We ran GGA-PBEsol on Ti2RuAl in Fm-3m and found that its crystallographic density Dx is 6.24 g cm⁻³ and its DOS at EF is 0.99 per eV per atom.
When SrCaSi2N4 in Pc is calculated with r²SCAN, the crystallographic density Dx is 3.95 g cm⁻³, the decomposition energy (negative if stable) is 42 meV/atom and the cohesive energy of the solid is 5.42 eV atom⁻¹.
We ran r²SCAN on YbNiBeSi2 in I-4m2 and found that its crystallographic density Dx is 6.88 g cm⁻³, its cohesive energy of the solid is 4.58 eV atom⁻¹ and its DOS at EF is 0.798 per eV per atom.
When Fe2As in Pbcm is calculated with r²SCAN, the crystallographic density Dx is 7.78 g cm⁻³, the decomposition energy (negative if stable) is 183 meV/atom, the cohesive energy of the solid is 3.96 eV atom⁻¹ and the DOS at EF is 0.38 per eV per atom.
When Sr2ZnN2 in I4/mmm is calculated with r²SCAN, the crystallographic density Dx is 4.70 g cm⁻³, the decomposition energy (negative if stable) is -149 meV/atom and the cohesive energy of the solid is 3.65 eV atom⁻¹.
We ran r²SCAN+rVV10 on PbAuI3 in R-3 and found that its crystallographic density Dx is 6.90 g cm⁻³, its decomposition energy (negative if stable) is 59 meV/atom and its cohesive energy of the solid is 2.65 eV atom⁻¹.
We ran r²SCAN on Co3Ge in Fm-3m and found that its crystallographic density Dx is 9.18 g cm⁻³, its cohesive energy of the solid is 4.53 eV atom⁻¹ and its DOS at EF is 0.736 per eV per atom.
We ran GGA-PBE on SmNi3Ge2 in P6/mmm and found that its crystallographic density Dx is 8.43 g cm⁻³, its decomposition energy (negative if stable) is 87 meV/atom and its DOS at EF is 1.01 per eV per atom.